Calculated properties

Ca8H (Fm-3m); r2SCAN; atomic volume 37.0 Å^3/atom
Er2CuGe4O12 (P-1); PBE (remark: 4f moments left out); magnetization M 0.00 μB per atom